{"formula": "YPd2Bi", "sg": "P4/mmm", "case": "P4/mmm chemical order, 33% hetero-pairs", "xc": "SevenNet-0 (machine-learned potential)", "ΔE relative to the Fm-3m configuration [meV/atom]": 127.9}
{"formula": "Fe6AlSnC2", "sg": "P4/mmm", "case": "P4/mmm order with 33% unlike pairs", "xc": "PET-OMat-S (machine-learned potential)", "ΔE relative to the Fm-3m configuration [meV/atom]": -6.757}
{"formula": "VRu2Ga", "sg": "P4_2/mmc", "xc": "MS0", "ΔE relative to the Fm-3m configuration [meV/atom]": 85.21}
{"formula": "Ba6ScPbO2", "sg": "P4/mmm", "case": "P4/mmm order with 67% unlike pairs", "xc": "PET-OMat-S (machine-learned potential)", "ΔE relative to the Fm-3m configuration [meV/atom]": 1.977}
{"formula": "Na2ScRuO6", "sg": "P4/mmm", "case": "P4/mmm order with 67% unlike pairs", "xc": "PET-OMat-S (machine-learned potential)", "ΔE relative to the Fm-3m configuration [meV/atom]": 60.75}
{"formula": "MnCo2Al", "sg": "P4_2/mmc", "xc": "mBEEF", "remark": "doubtful: it includes the strain energy of another functional's geometry", "ΔE relative to the Fm-3m configuration [meV/atom]": 46.15}
{"formula": "HfNbF6", "sg": "P4/mmm", "case": "P4/mmm chemical order, 33% hetero-pairs", "xc": "DFT (LDA)", "remark": "doubtful: it includes the strain energy of another functional's geometry", "ΔE relative to the Fm-3m configuration [meV/atom]": -4.234}
{"formula": "Cs2NaScCl6", "sg": "P4/mmm", "case": "P4/mmm chemical order, 67% hetero-pairs", "xc": "DFT-r2SCAN", "ΔE relative to the Fm-3m configuration [meV/atom]": 37.35}
{"formula": "Ba2TiSnO6", "sg": "P4/mmm", "case": "P4/mmm order with 33% unlike pairs", "xc": "SCAN+rVV10", "ΔE relative to the Fm-3m configuration [meV/atom]": 11.62}
{"formula": "Fe6NiPtN2", "sg": "P4/mmm", "case": "P4/mmm order with 33% unlike pairs", "xc": "BEEF-vdW", "remark": "doubtful: it includes the strain energy of another functional's geometry", "ΔE relative to the Fm-3m configuration [meV/atom]": -2.123}
{"formula": "MgPd2Zn", "sg": "Pm-3m", "xc": "MS0", "remark": "doubtful: it includes the strain energy of another functional's geometry", "ΔE relative to the Fm-3m configuration [meV/atom]": 6.249}
{"formula": "K2ZrPoO6", "sg": "P4/mmm", "case": "P4/mmm chemical order, 67% hetero-pairs", "xc": "PET-MAD-S 1.6 (machine-learned potential)", "ΔE relative to the Fm-3m configuration [meV/atom]": 44.73}